DFT results

Q: What does r2SCAN give for Pb5Sn3Rh4 (space group P-43m, cubic) (remark: doubtful)?
A: The energy of mixing from RhSn2 and RhPb2 in the Fm-3m structure is 24.72 meV/atom.

Q: What does LDA (VWN) give for PbSn7Rh4 (space group P-43m, cubic) (remark: doubtful: it includes the strain energy of another functional's geometry)?
A: The energy of mixing from RhSn2 and RhPb2 in the Fm-3m structure is 5.634 meV/atom.